Computed values

Q: What does rev-vdW-DF2 give for atomic C on the Si-terminated NbSi2(10-12) surface (1.0 C atoms/nm², most stable site) (remark: this method missed its lab check on pure metals)?
A: The ΔE_ads(C) vs. CH4(g) − 2 H2(g) (< 0 exothermic) is 1.76 eV.

Task: estimate the rev-vdW-DF2//r2SCAN+rVV10 result for the reaction N-H* + Si3H8 → N-SiH(SiH3)2* + H2 on amorphous Si2N2O with 1.7 NH2, 3.4 OH and 3.4 NH per nm² (1.18 nm² cell) (remark: not checked against measurements; its edge-sharing tetrahedra may be unusually reactive; one patch of a glass that a learned potential made; the slab has a lower form).
Answer: ΔE_rxn (separated reactants → adsorbed products) -0.63 eV, overall reaction energy, separated reactants to separated products -0.60 eV and desorption energy of the gaseous by-product 0.03 eV